Simulation summary

formula  symmetry  functional  remark  result
molybdenum phosphide (10-11)/rhombohedral alumina(0001) stack  -  r²SCAN+rVV10  this method failed a lab check: work of separation  work of separation 1.42 J/m²
Fm-3m Na2S(110) on R-3m CdCN2(11-20)  -  r²SCAN+rVV10 with HSE06 band edges  -  valence offset (film less substrate) -0.661 eV; conduction offset (film less substrate) -0.673 eV
vanadium(110)/Gd3BiO3(20-1) stack  -  r²SCAN+rVV10  this method failed a lab check: work of separation  work of separation 2.59 J/m²
calcium fluoride (110)/yttrium tantalate (001) stack, coincidence cell 2  -  r²SCAN+rVV10  -  work of separation 0.839 J/m²; shortest distance across 2.21 Å; interface dipole -2.40 eV
Fm-3m SrSe(100) on Fm-3m Mg2Si(110)  -  r²SCAN+rVV10 with HSE06 band edges  -  valence offset (film less substrate) -2.31 eV; conduction offset (film less substrate) 0.0874 eV
Lu0.6P0.4O1.9 deposited on 4H-SiC  -  r²SCAN with hybrid band edges  a learned potential made the glass  hole barrier 2.24 eV
lead iodide (0001) [4H polytype]/hafnium disulfide (0001) stack  -  r²SCAN+rVV10  -  work of separation 0.184 J/m²; shortest distance across 3.57 Å; interface dipole -0.0466 eV
Al0.625Ga0.375N/Al0.875Ga0.125N on Al0.625Ga0.375N(0001)  -  HSE06 with spin–orbit coupling  -  electron barrier from the first layer into the second 0.373 eV; calculated first layer's gap 4.61 eV; calculated second layer's gap 5.13 eV
selenium(10-10) covered by lanthanum hexaboride (111)  -  r²SCAN+rVV10 with HSE06 band edges  this method failed a lab check: a barrier's change between two metals on one substrate  electron barrier 1.33 eV; hole barrier 0.243 eV
rhodium(100)/strontium titanate (100) stack  -  r²SCAN+rVV10  -  shortest distance across 2.06 Å; interface dipole 0.762 eV
ZrTa3Re4  Im-3m, cubic  DFT-r2SCAN  -  volume 17 Å³ per atom
Y6CN2  C2/m, monoclinic  r²SCAN+rVV10  -  work of adhesion to Mg(0001) by r2SCAN+rVV10 1.76 J/m²
magnesium oxide (100)/rhombohedral copper aluminum oxide (01-12) stack  -  r²SCAN+rVV10  -  work of separation 1.57 J/m²; shortest distance across 1.97 Å; interface dipole -1.92 eV
iron(110)/aluminum nitride (10-10) stack  -  r²SCAN+rVV10  this method failed a lab check: work of separation  work of separation 2.75 J/m²
magnesium oxide (100) covered by tin telluride (100)  -  r²SCAN+rVV10 with HSE06 band edges  -  valence offset (film less substrate) 2.63 eV; conduction offset (film less substrate) -3.81 eV
TiTa2V2C3  R-3m, rhombohedral  DFT-r2SCAN  -  shear modulus 146 GPa; Young's modulus 367 GPa